r2SCAN gives U2N2Te [I4/mmm] an avg. Bader vol. (U) of 19.1 Å3, an avg. Bader vol. (N) of 12.2 Å3 and an avg. Bader vol. (Te) of 35.3 Å3.